DFT results

rutile NbO₂, at the lattice parameters of HfO₂ / PBE / calculated band gap: 0.00 eV [lab value: unstrained NbO2 (I41/a): band gap = 0.88 eV]
PdNi2 (I4/mmm) / r2SCAN / net moment: 0.61 μB per atom
KNbS₃ (R3m, No. 160) / SCAN / hole mass (harmonic mean over directions): 0.667 m_e
AgFeInPd (F-43m, No. 216), P = 2 GPa / PBE / density of states at the Fermi level: 0.629 states/eV per atom / mean Fermi velocity: 4.342 10⁵ m/s / spin polarisation near the Fermi level: -49.05 % / largest spin moment on one atom: 2.985 μB
GaIn₃NSb₃ (Pmm2, No. 25) / SCAN / calculated band gap: 0.00 eV
Co₄Pd (Cmcm, No. 63), -3% axial strain in the [100] direction / PBE / density of states within about 0.2 eV of the Fermi level: 0.830 states/eV per atom / spin polarisation near the Fermi level: -62.79 % / largest spin moment on one atom: 1.869 μB / energy relative to the unstrained cell: 6.865 meV/atom / uniaxial stress, positive in tension: -6.708 GPa
AsGa₃In₂N₄ (P1, No. 1), +2.4% axial strain in the [001] direction / PBEsol / longest distance from As to its first shell of neighbours: 2.521 Å / mean transverse strain: -0.638 %
GaInSb₂ (P3m1, No. 156) / LAK / calculated band gap: 0.00 eV [lab value: Ga0.5In0.5Sb (alloy, F-43m): band gap = 0.43 eV]
ReB2-type WB2 (P63/mmc) / r2SCAN+rVV10 / density of states within about 0.2 eV of the Fermi level: 0.114 states/eV per atom
Bi2NClI2 (P-4m2) / PBEsol / density: 7.100 g/cm³ / mean distance to the nearest neighbour: 2.944 Å / lattice constant a: 4.890 Å / lattice constant c: 7.054 Å / mean distance from the Bi site to its 4 nearest neighbours: 2.746 Å
Cr₄P₃V (I4/mcm, No. 140) / PBE / volume: 11.6 Å³ per atom
Ge2Bi2Te5 (R3m), +2.25% biaxial strain in the (0001) plane, other dimensions held / PBE0 (remark: doubtful: the step to a band edge, which was taken from another method's bands, may not hold here) / calculated smallest direct gap: 0.794 eV
NbReS₄, nanosheet, isotropic in-plane strain of +2.4% / HSE06@PBE / ionization potential: 5.79 eV
LiCoPO4 (R-3) / PET-OMat-S (machine-learned potential) (remark: doubtful: it includes the strain energy of another functional's geometry) / energy relative to the Pnma structure: 24.97 meV/atom
AlAuF₄ (Cmmm, No. 65) / r2SCAN (remark: doubtful) / hole mass (harmonic mean over directions): 1.688 m_e
S₂V, nanosheet, uniaxial strain of +3% in the sheet plane, transverse to the shortest primitive vector, no Poisson relaxation / PBEsol (remark: doubtful) / energy relative to the unstrained cell: 7.810 meV/atom
GeSb₂Se₄ (R3m, No. 160) / rVV10 / elastic constant C44: 25.55 GPa / Poisson's ratio (Hill average): 0.256
ZrTe2 (P-3m1), at 2 GPa / PBE+D3(BJ) / change in volume: -4.738 %
Co₃Ge₂SiTi₃ (P-62m, No. 189) / PBE (remark: doubtful: it includes the strain energy of another functional's geometry) / energy of formation: -0.62 eV per atom
NaHgP (P63mc) / PBE / elastic constant C44: 4.24 GPa / Poisson's ratio (Hill average): 0.338
C₅Si₄Sn (Imm2, No. 44), (001) in-plane biaxial strain of -1% / LDA / mean electron mass: 0.30 electron masses
O₃SnTi (Pm-3m, No. 221), at the lattice parameters of SnZrO₃ / PBE+U / Poisson's ratio (Hill average): 0.240 / longitudinal speed of sound in a polycrystal: 5.531 km/s / transverse speed of sound in a polycrystal: 3.236 km/s / elastic Debye temperature: 437.8 K
Ba2NbSnO6 (I4/m), on the lattice of Sr2NbSnO6 / r2SCAN / calculated band gap: 0.00 eV
Ge₃Si₅ (Amm2, No. 38), -1.6% axial strain in the [010] direction / Tersoff (force field) / lowest optical phonon at the zone centre (negative if imaginary): 123.3 cm⁻¹
simple cubic Ge / GFN1-xTB (tight binding) / shear modulus (Hill average): 26.01 GPa / Young's modulus (Hill average): 71.80 GPa / elastic constant C11: 145.5 GPa / elastic constant C12: 77.34 GPa / elastic constant C44: 21.69 GPa [lab value: Ge (Fd-3m): shear modulus = 55 GPa (polycrystal, 298 K), Young's modulus = 131.6 GPa (isotropic aggregate from single-crystal elastic constants)]
Pd2AuIn2 (P3m1) / PET-OMat-S (machine-learned potential) / bulk modulus: 93 GPa
AlGaInP₃ (Cm, No. 8), P = 2 GPa / HSE06@PBE / calculated smallest direct gap: 2.404 eV
BiS₃Sb, nanosheet, isotropic in-plane strain of +2.4% / PBEsol / mean distance to the nearest neighbour: 2.743 Å / height between the outermost atoms: 6.356 Å / shortest distance from Bi to its first shell of neighbours: 2.727 Å / longest distance from Bi to its first shell of neighbours: 2.963 Å
Ge₅Se₆Sn (Pm, No. 6) / PBEsol / energy of formation: -0.27 eV per atom
O₉Pb₃Ti₂Zr (Pmm2, No. 25), (001) in-plane biaxial strain of -1% / PBEsol / calculated smallest direct gap: 2.297 eV
Al₂BaO₆Zr (P4/mmm, No. 123) / MACE-MPA-0+D3(BJ) (machine-learned potential) / volume: 10.6 Å³ per atom
MgSc (Pm-3m, No. 221) / LDA / density: 2.662 g/cm³ / mean distance to the nearest neighbour: 3.039 Å / lattice constant a: 3.509 Å / mean distance from the Sc site to its 8 nearest neighbours: 3.039 Å [lab value: a = 3.597 Å (CsCl type, stoichiometric composition)]